Simulation summary

When the added Zr atom (originally bonded to 6 F) carrying 1 en (en = ethylenediamine) on β-ZrF4(100) plus one ZrF4 formula unit (1.54 nm² surface cell) is calculated with r2SCAN+rVV10, the Bader charge of the Zr atom is 2.80 e, the total Bader charge of the ligands is 0.29 e, the outward displacement of the Zr atom is 0.00 Å, the length of the Zr atom's shortest bond to the surface is 2.00 Å and the number of the Zr atom's remaining bonds to the surface is 4.